Computed values

Ta2O5 in Cmmm, (010) surface, 6.6 Å film by optB88-vdW (remark: doubtful: it includes the strain energy of another functional's geometry) -> γ_surf 0.97 J m⁻²